Simulation summary

Calculations on a Ga atom (bonded to 4 O; 3.89 Å from the defect) at an O vacancy holding one H (charge +1; as H on metal; the missing O was bonded to 1 Ga and 2 Zn; nearest metals Ga at 1.6 Å, Zn at 2.0 Å, Zn at 2.1 Å, Zn at 3.4 Å and Ga at 3.6 Å) in InGaZnO₄ in a low-density amorphous state at 5.24 g/cm³ with r2SCAN (remark: not checked against measurements; a learned potential made the glass; without the cell's charged background, about 0.2 eV higher per unit of positive charge; with the core hole its sign may differ) yield a Ga 1s binding energy shift without final-state effects, relative to the Ga average in the defect-free film of -0.09 eV and a defect-induced initial-state shift in the Ga 1s binding energy of the same atom of 0.03 eV.